{"formula": "monoclinic Ga₃In₂AlN₆", "sg": "C2/m", "xc": "r2SCAN+D3(BJ)", "remark": "doubtful: the cell is unstable against strain in DFT", "Voigt–Reuss–Hill shear modulus [GPa]": 98.59, "Young's modulus (Voigt–Reuss–Hill average) [GPa]": 258.2, "Hill-averaged Poisson ratio": 0.309, "aggregate compressional wave velocity VP [km s⁻¹]": 6.926, "speed of sound (shear waves, polycrystal) [km s⁻¹]": 3.640, "Debye temperature (elastic) [K]": 558.3}
{"formula": "orthorhombic ZrHfO₄", "sg": "Pmmn", "case": "(010)-oriented surface, 3.6 Å thin film", "xc": "DFT-PBE", "mean nearest-neighbor separation [Å]": 1.994, "distance between the top and bottom atomic planes of the slab [Å]": 1.919, "smallest interatomic separation [Å]": 1.990}